Simulation summary

Calculations on bismuthinite (bismuth trisulfide) [No. 62] (strained +1.2% in shear between [010] and [100]) with PET-OMat-S+D3(BJ) (machine-learned potential) (remark: without LO-TO splitting) yield a highest phonon wavenumber at q = 0 (without LO–TO splitting) of 296 cm^-1. Calculations on TiCo₂Al₂ [No. 139] (6 GPa) with PBEsol (remark: without LO-TO splitting) yield a highest phonon wavenumber at q = 0 (without LO–TO splitting) of 350 cm^-1. Calculations on MgPtPd2 [P4/mmm] (+2% biaxial strain in the (001) plane) with HSE06 (remark: without LO-TO splitting) yield a highest phonon wavenumber at q = 0 (without LO–TO splitting) of 255 cm^-1. With PET-OMat-S (machine-learned potential), we obtain for Mo₅RuRhAl [No. 25] (remark: without LO-TO splitting) a highest phonon wavenumber at q = 0 (without LO–TO splitting) of 362 cm^-1. Calculations on Pt₃Cd₂Cu [No. 164] with PBEsol (remark: without LO-TO splitting) yield a highest phonon wavenumber at q = 0 (without LO–TO splitting) of 242 cm^-1. With r²SCAN, we obtain for Sr₃PdAs₄ [No. 71] (remark: without LO-TO splitting) a highest phonon wavenumber at q = 0 (without LO–TO splitting) of 235 cm^-1. Calculations on GaIn₃N₄ [No. 31] with PET-OMAD-S (machine-learned potential) (remark: without LO-TO splitting) yield a highest phonon wavenumber at q = 0 (without LO–TO splitting) of 615 cm^-1. Calculations on NbTi₅C₆ [No. 164] (uniaxial strain ∥ [0001]: -1.5%) with PBEsol (remark: without LO-TO splitting) yield a highest phonon wavenumber at q = 0 (without LO–TO splitting) of 733 cm^-1. Calculations on CsAgAsCl₆ [No. 5] with r²SCAN (remark: without LO-TO splitting) yield a highest phonon wavenumber at q = 0 (without LO–TO splitting) of 301 cm^-1. With r²SCAN, we obtain for HfZr₂C₃ [No. 156] ((0001) plane strained biaxially by -1.6%) (remark: without LO-TO splitting) a highest phonon wavenumber at q = 0 (without LO–TO splitting) of 688 cm^-1. Calculations on Hg₂SeTe [No. 156] (0.5 GPa) with Stillinger-Weber (force field) (remark: without LO-TO splitting) yield a highest phonon wavenumber at q = 0 (without LO–TO splitting) of 211 cm^-1. With r²SCAN, we obtain for Au₆LiAg [No. 65] (remark: without LO-TO splitting) a highest phonon wavenumber at q = 0 (without LO–TO splitting) of 271 cm^-1. With rigid-ion Morse (force field), we obtain for titanium orthosilicate [No. 65] (remark: without LO-TO splitting) a highest phonon wavenumber at q = 0 (without LO–TO splitting) of 953 cm^-1. Calculations on PdPtNi₂ [No. 123] (at the lattice parameters of FePtNi₂) with HSE06 (remark: without LO-TO splitting) yield a highest phonon wavenumber at q = 0 (without LO–TO splitting) of 270 cm^-1. Calculations on tetragonal germanium oxide (uniaxial strain ∥ [110]: +2%) with r2SCAN+D3(BJ) (remark: without LO-TO splitting) yield a highest phonon wavenumber at q = 0 (without LO–TO splitting) of 846 cm^-1. Experimentally, unstrained GeO2 (rutile, P42/mnm) has a highest zone-centre phonon of 870 cm⁻¹ (B2g Raman). Calculations on TiCuGeSi [No. 129] with HSE06 (remark: without LO-TO splitting) yield a highest phonon wavenumber at q = 0 (without LO–TO splitting) of 342 cm^-1.